Computed values

PET-OMat-S (machine-learned potential) predicts that tetragonal Fe₂PtPdGe₂ (P4mm, no. 99) has an elastic constant C11 of 175.0 GPa, an elastic constant C12 of 133.1 GPa, an elastic constant C13 of 110.9 GPa, an elastic constant C33 of 243.0 GPa, an elastic constant C44 of -9.19 GPa and a highest zone-centre vibration of the computed cell of 265.4 cm⁻¹. MACE-MPA-0 (machine-learned potential) gives rhombohedral Pt₂CoNi₂Al₃ (R3m, no. 160) an elastic constant C11 of 276.3 GPa, an elastic constant C12 of 160.0 GPa, an elastic constant C13 of 123.0 GPa, an elastic constant C33 of 294.3 GPa, an elastic constant C44 of 22.59 GPa and a highest zone-centre vibration of the computed cell of 307.6 cm⁻¹. PET-OMat-S (machine-learned potential) predicts that tetragonal SnGeSi₂C₂ (I-4m2, no. 119) (1 + 1 superlattice) has an elastic constant C11 of 219.4 GPa, an elastic constant C12 of 17.01 GPa, an elastic constant C13 of 43.82 GPa, an elastic constant C33 of 145.1 GPa, an elastic constant C44 of -17.29 GPa and a highest zone-centre vibration of the computed cell of 752.8 cm⁻¹. PET-OMat-S (machine-learned potential) predicts that tetragonal LaZnGa₂Ge (I4mm, no. 107) has an elastic constant C11 of 60.73 GPa, an elastic constant C12 of 68.31 GPa, an elastic constant C13 of 54.72 GPa, an elastic constant C33 of 88.64 GPa, an elastic constant C44 of 25.06 GPa and a highest zone-centre vibration of the computed cell of 216.4 cm⁻¹. PET-OMat-S (machine-learned potential) predicts that rhombohedral AgInS₂ (R-3m, no. 166) has an elastic constant C11 of 115.4 GPa, an elastic constant C12 of 50.70 GPa, an elastic constant C13 of 48.47 GPa, an elastic constant C33 of 90.86 GPa and an elastic constant C44 of -7.47 GPa.